compound, symmetry, functional, result
AuLuSb, P63/mmc, r²SCAN, net magnetic moment μ 0.00 Bohr magnetons per atom
Ba5Al12, Immm, PBE, crystallographic density Dx 3.41 g/cm3; E_hull (compound itself excluded from the hull) 52 meV per atom; E_coh 3.18 eV per atom; N(EF) 0.70 per eV per atom
EuH2S2, P21/m, "r2SCAN+U, with Eu²⁺ and U = 5 eV", r2SCAN+U energy of the lowest unoccupied 4f state 11.1 eV; position of the highest occupied 4f level (r2SCAN+U) 0.8 eV
H3MnNS, P-1, r2SCAN+rVV10, ΔEf -0.61 eV per atom